r2SCAN meta-GGA predicts that Y3ThP4 in No. 12 has a ρ_calc of 5.49 g cm⁻³, an energy relative to competing phases of 2 meV/atom, a crystal binding energy relative to isolated atoms of 5.83 eV atom⁻¹ and a N(EF) of 0.22 per eV per atom.
r2SCAN meta-GGA gives Th3As4 in I-43d a ρ_calc of 9.37 g cm⁻³, an energy relative to competing phases of -115 meV/atom and a crystal binding energy relative to isolated atoms of 5.74 eV atom⁻¹.